First-principles data

When BiIn3Te6 (space group No. 11) is calculated with r2SCAN+rVV10, the formation enthalpy is -0.36 eV/atom.
When YPd3Bi3 (space group No. 129) is calculated with r2SCAN+rVV10, the formation enthalpy is -0.38 eV/atom.
When Mg2O (space group No. 187) is calculated with DFT (r2SCAN), the formation enthalpy is -1.72 eV/atom.
When MnRhGa (space group No. 156) is calculated with DFT (r2SCAN), the formation enthalpy is -0.53 eV/atom.
When Cu7PtO6 (space group No. 12) is calculated with r2SCAN+U, the formation enthalpy is -0.66 eV/atom.
We ran DFT (r2SCAN) on Fe3InO6 (space group No. 7) and found that its formation enthalpy is -1.69 eV/atom.
When SrMgO (space group P4/nmm) (no spin) is calculated with DFT (r2SCAN), the formation enthalpy is -1.83 eV/atom.
When Ni3SnO5 (space group Pca21) is calculated with r2SCAN+U+rVV10, the formation enthalpy is -1.45 eV/atom.
We ran DFT (r2SCAN) on ordered Cd0.5Zn0.5Te (space group No. 115) and found that its formation enthalpy is -0.56 eV/atom.
We ran hybrid DFT (HSE06) on Tl2Ti2O7 (space group Fd-3m) and found that its formation enthalpy is -1.92 eV/atom.
We ran DFT (LDA) on Ti5W (space group No. 12) and found that its formation enthalpy is 0.04 eV/atom.
When MgFe3Cu2Al4 (space group P4/mmm) is calculated with rev-vdW-DF2, the formation enthalpy is -0.29 eV/atom.
We ran DFT (r2SCAN) on V2ZnSi3 (space group No. 5) and found that its formation enthalpy is -0.36 eV/atom.
When Zn3AlSb3 (space group No. 137) is calculated with r2SCAN+rVV10, the formation enthalpy is -0.04 eV/atom.
When Mn2Cu3Ga (space group P-3m1) is calculated with DFT (r2SCAN), the formation enthalpy is -0.09 eV/atom.
We ran DFT-PBEsol on Lu2Co15Ru2 (space group R-3m) and found that its formation enthalpy is -0.06 eV/atom.
We ran r2SCAN+rVV10 on HfCo2Bi (space group Pmma) and found that its formation enthalpy is -0.16 eV/atom.
We ran r2SCAN+rVV10 on ZnIn2SnSb4 (space group No. 7) and found that its formation enthalpy is -0.13 eV/atom.
We ran r2SCAN+U on HfVO3 (space group No. 62) and found that its formation enthalpy is -3.08 eV/atom.
We ran DFT (r2SCAN) on MgCoCu (space group No. 74) and found that its formation enthalpy is 0.03 eV/atom.
We ran DFT (r2SCAN) on ordered Mg0.8Cd0.2S (space group No. 119) and found that its formation enthalpy is -1.48 eV/atom.
We ran r2SCAN+rVV10 on CoGaNbS4 (space group No. 6) and found that its formation enthalpy is -0.91 eV/atom.
We ran hybrid DFT (HSE06) on Cu2VO5 (space group No. 2) and found that its formation enthalpy is -1.31 eV/atom.
When ZnGaSnSb3 (space group C222) is calculated with r2SCAN+rVV10, the formation enthalpy is -0.12 eV/atom.
We ran DFT (r2SCAN) on IrO2 (space group No. 62) and found that its formation enthalpy is -0.78 eV/atom. As measured, IrO2 (P42/mnm) has a formation enthalpy of -240.2 kJ/mol.
When Y3Sc5Ni8 (space group No. 221) is calculated with DFT (r2SCAN), the formation enthalpy is -0.38 eV/atom.
We ran DFT (r2SCAN) on AuScO (space group No. 2) and found that its formation enthalpy is -2.34 eV/atom.
We ran hybrid DFT (HSE06) on TiVO4 (space group No. 8) and found that its formation enthalpy is -2.88 eV/atom.
When Y2MgPdO5 (space group No. 7) is calculated with DFT (r2SCAN), the formation enthalpy is -2.86 eV/atom.
We ran r2SCAN+rVV10 on ScCr2As2 (space group No. 62) and found that its formation enthalpy is -0.68 eV/atom.
When Cu3FeO6 (space group Ia-3) is calculated with r2SCAN+U, the formation enthalpy is -0.74 eV/atom.
We ran r2SCAN+rVV10 on CuAsF5 (space group No. 9) and found that its formation enthalpy is -2.03 eV/atom.